{"formula": "NbSn2Te2S2Se2", "sg": "Cm, no. 8", "xc": "rev-vdW-DF2", "remark": "doubtful: it includes the strain energy of another functional's geometry", "energy relative to the composition-weighted average of NbSn2S4Se2 and NbSn2Te4Se2 in their C2/m forms [meV atom⁻¹]": -7.484}